{"formula": "ErFe2Si2", "sg": "I4/mmm", "case": "-2% biaxial strain in the (001) plane", "xc": "hybrid DFT (HSE06)", "remark": "doubtful", "density of states within about 0.2 eV of the Fermi level [states/eV per atom]": 0.200}
{"formula": "vanadium nitride", "sg": "#189", "case": "using the TiN cell parameters", "xc": "DFT (PBEsol)", "density of states within about 0.2 eV of the Fermi level [states/eV per atom]": 0.394}
{"formula": "Mo2AlRh", "sg": "#25", "xc": "hybrid DFT (HSE06)", "density of states within about 0.2 eV of the Fermi level [states/eV per atom]": 0.432, "mean Fermi velocity [10⁵ m/s]": 4.589}
{"formula": "La2RhPd", "sg": "#38", "xc": "r2SCAN+D3(BJ)", "density of states within about 0.2 eV of the Fermi level [states/eV per atom]": 0.563, "mean Fermi velocity [10⁵ m/s]": 5.348}
{"formula": "La2Pd2GeAs", "sg": "#187", "case": "2 GPa", "xc": "DFT (r2SCAN)", "density of states within about 0.2 eV of the Fermi level [states/eV per atom]": 0.537}
{"formula": "Hf2Ru6B", "sg": "#225", "case": "using the Nb2Ru6B cell parameters", "xc": "HSE12", "density of states within about 0.2 eV of the Fermi level [states/eV per atom]": 0.707}
{"formula": "ZrAuIn", "sg": "#186", "xc": "r2SCAN+SOC", "density of states within about 0.2 eV of the Fermi level [states/eV per atom]": 0.269}
{"formula": "ScAlGa", "sg": "#63", "xc": "hybrid DFT (HSE06)", "density of states within about 0.2 eV of the Fermi level [states/eV per atom]": 0.411, "shear modulus (Hill average) [GPa]": 54.62, "Young's modulus (Hill average) [GPa]": 135.7, "Poisson's ratio (Hill average)": 0.243, "longitudinal speed of sound in a polycrystal [km/s]": 6.126, "transverse speed of sound in a polycrystal [km/s]": 3.571}
{"formula": "ordered Sn0.5Ge0.5", "sg": "#156", "case": "4.5 GPa", "xc": "r2SCAN-L", "density of states within about 0.2 eV of the Fermi level [states/eV per atom]": 0.126}
{"formula": "CuPdAg4", "sg": "#12", "xc": "HISS", "density of states within about 0.2 eV of the Fermi level [states/eV per atom]": 0.246}
{"formula": "MgPd2Ga", "sg": "#123", "xc": "HSE12s", "density of states within about 0.2 eV of the Fermi level [states/eV per atom]": 0.308}
{"formula": "Zr2Mo3Ir", "sg": "#166", "xc": "DFT (PBEsol)", "density of states within about 0.2 eV of the Fermi level [states/eV per atom]": 0.762}
{"formula": "Ba2AgAuAs2", "sg": "#187", "xc": "TASK", "density of states within about 0.2 eV of the Fermi level [states/eV per atom]": 0.020}
{"formula": "BaCuSi", "sg": "#194", "xc": "AM05", "density of states within about 0.2 eV of the Fermi level [states/eV per atom]": 0.691}
{"formula": "SrLaZr2O6", "sg": "I-42m", "xc": "DFT (PBEsol)", "density of states within about 0.2 eV of the Fermi level [states/eV per atom]": 0.359}
{"formula": "ordered TaTiGe0.5Si0.5", "sg": "#99", "case": "using the Zr2Ti2GeSi cell parameters", "xc": "rSCAN", "density of states within about 0.2 eV of the Fermi level [states/eV per atom]": 0.734}